{"formula": "La2Pt6SnB", "sg": "R-3m", "xc": "r²SCAN", "⟨q_Bader⟩(La) [e]": 1.70, "⟨q_Bader⟩(Pt) [e]": -0.72, "⟨q_Bader⟩(Sn) [e]": 0.56, "⟨q_Bader⟩(B) [e]": 0.36}
{"formula": "PuOSe", "sg": "P4/nmm", "xc": "r²SCAN", "⟨q_Bader⟩(Pu) [e]": 2.16, "⟨q_Bader⟩(O) [e]": -1.25, "⟨q_Bader⟩(Se) [e]": -0.91}
{"formula": "Sc3IrIn2Al3", "sg": "P-62m", "xc": "r²SCAN", "⟨q_Bader⟩(Sc) [e]": 1.53, "⟨q_Bader⟩(Ir) [e]": -4.27, "⟨q_Bader⟩(In) [e]": -2.05, "⟨q_Bader⟩(Al) [e]": 1.26}
{"formula": "NaCa3RhO6", "sg": "R-3c", "xc": "r²SCAN", "⟨q_Bader⟩(Na) [e]": 0.85, "⟨q_Bader⟩(Ca) [e]": 1.59, "⟨q_Bader⟩(Rh) [e]": 1.72, "⟨q_Bader⟩(O) [e]": -1.22}